{"formula": "amorphous Ga-Zn oxide (Ga:Zn = 5:1)", "case": "O atom (bonded to 3 Ga at 1.89 to 2.00 Å), defect-free, quenched sample 1", "xc": "r2SCAN with semicore states", "remark": "such values missed their lab check; a learned potential made the glass", "C_Q(¹⁷O) [MHz]": 5.68}
{"formula": "Cl* + H2* → HCl* + H* on IrSi(011) (Si termination, cell axes b < a < c)", "xc": "RPBE//rev-vdW-DF2", "remark": "not checked against measurements", "reaction energy at infinite separation of the adsorbed species [eV]": 0.84}
{"formula": "B19 CdAu", "sg": "Pmma, #51", "case": "r2SCAN structure, axes b < a < c", "xc": "HSE06 + Boltzmann transport with a constant mean free path", "remark": "the same calculation in r2SCAN missed its lab check; the mean Hall coefficient's sign depends on the scattering that is assumed", "weak-field ordinary Hall coefficient at 295 K with the magnetic field along the a axis [×10⁻¹⁰ m³/C]": 0.665, "normal Hall coefficient at 295 K (low field along b, negative for n-type conduction) [×10⁻¹⁰ m³/C]": 0.161, "295 K low-field ordinary Hall coefficient (B along c, electrons negative, holes positive) [×10⁻¹⁰ m³/C]": 0.471, "ordinary ⟨R_H⟩ (295 K, B → 0, orientation average) [×10⁻¹⁰ m³/C]": 0.432}
{"formula": "hydrogenated amorphous carbon (a-C:H) with 36% H (modelled as C96H54)", "case": "one Kr atom", "xc": "rev-vdW-DF2 on r2SCAN+rVV10 geometries", "remark": "not checked against measurements; the glass is a bond-switching model", "E_sol (most stable site, vs. free gas, < 0 if bound, median of 5 cells) [eV]": -0.26}
{"formula": "α-gallium sesquioxide", "case": "H-for-O substitution (HO), charge +1", "xc": "r2SCAN meta-GGA", "off-center displacement of H [Å]": 0.27}
{"formula": "scission of surface-bound Al(CH3)2BrCl into surface-bound Al(CH3)BrCl and CH3 on the Al/Sc termination of Al3Sc(111)", "xc": "optB88-vdW//rev-vdW-DF2", "remark": "the same calculation in rev-vdW-DF2 missed its lab check; only an estimate, as no saddle converged", "E_TS − E_IS, with the adsorbed reactant as initial state [eV]": 0.61}
{"formula": "amorphous In-Zn-O with In:Zn = 1:1", "case": "Zn atom (bonded to 4 O; 3.54 Å from the defect) at interstitial H (charge -1; as H on metal; nearest metals In at 1.8 Å, In at 2.0 Å, In at 2.9 Å, In at 2.9 Å and In at 3.0 Å)", "xc": "LAK on r2SCAN geometries", "remark": "such values missed their lab check; a learned potential made the glass; usually not the lowest form at this charge; the sign means little, as η is near 1", "electric quadrupole interaction constant C_Q(⁶⁷Zn) [MHz]": 14.9}
{"formula": "dangling bond of Ge3≡Ge• type near the Ge(001)/GeO2 interface", "case": "0.9 Å into the Ge from interface 1, total charge 0, reaction: Ge-H + HF → Ge-F + H2", "xc": "r2SCAN meta-GGA", "remark": "one path at one site in one model; only H's modes are counted; not checked against measurements", "ZPE correction to the forward barrier (H) [eV]": -0.129, "ZPE(TS) − ZPE(initial state), D isotope [eV]": -0.091, "zero-point energy correction to the reverse barrier for hydrogen [eV]": 0.008, "change in reverse barrier height due to zero-point energy, D case [eV]": 0.006, "reaction ZPE change, products minus reactants, with ¹H [eV]": -0.137, "zero-point vibrational energy (ZPVE) correction to the energy of reaction, deuterium case [eV]": -0.097}
{"formula": "GeO2 (amorphous)", "case": "reaction Ge-O + H2O → Ge-OH + H-O of one molecule with one Ge-O bond, at one 1.75 Å bond picked as typical, with the attacked Ge bonded to 4 O, and the leaving O to 2 Ge at an angle of 122° to the bond", "xc": "r2SCAN+rVV10", "remark": "this method missed its lab check on reaction energies; a learned potential made the glass; the attacked bond doesn't fully break", "ΔG_r (T = 25 °C, p_i = 1 bar for every gas) [eV]": 0.65, "ΔG_r (T = 400 °C, p_i = 1 bar for every gas) [eV]": 1.29, "ΔG_r (T = 900 °C, p_i = 1 bar for every gas) [eV]": 2.11}
{"formula": "surface reaction SiClN(CH3)2(a) → SiN(CH3)2(a) + Cl(a) on the Si termination of hexagonal MoSi2(10-11)", "xc": "harmonic transition-state theory on rev-vdW-DF2", "remark": "this method missed its lab check on barriers", "log10 k_f(200 °C) in s⁻¹": 7.8, "log10 k_f(300 °C) in s⁻¹": 8.8, "log10 k_f(400 °C) in s⁻¹": 9.6, "300 °C reverse rate constant per site at unit coverages, log10(k/s⁻¹)": 5.5}
{"formula": "the gas-phase reaction Ca(EtCp)2 → Ca(EtCp) + EtCp", "xc": "a collision-limit estimate on ωB97M(2)//PBE0-D3(BJ)", "remark": "not checked against measurements", "log10 of the upper limit to the high-pressure-limit rate constant (s⁻¹) at 200 °C": -21.9, "log10 of the upper limit to the high-pressure-limit rate constant (s⁻¹) at 300 °C": -14.5, "log10 of the upper limit to the high-pressure-limit rate constant (s⁻¹) at 400 °C": -9.3}
{"formula": "non-crystalline In–Ga–Zn oxide with [In]:[Ga]:[Zn] = 1:3:6", "case": "O atom (bonded to 2 Ga and 1 Zn; 2.77 Å from the defect) at an O vacancy (charge +2; the missing O was bonded to 2 Ga and 1 Zn; nearest metals Ga at 1.8 Å, Zn at 2.0 Å, Ga at 2.7 Å, Zn at 3.0 Å and Zn at 3.5 Å)", "xc": "r2SCAN meta-GGA", "remark": "not checked against measurements; a learned potential made the glass; includes a lasting rearrangement of the glass; without the cell's charged background, about 0.2 eV higher per unit of positive charge; with the core hole its sign may differ", "O 1s XPS binding energy shift (initial-state approximation) referenced to the mean of all O sites in the defect-free film [eV]": 0.42, "O 1s binding energy shift in the initial-state approximation, relative to the same atom without the defect [eV]": -0.03}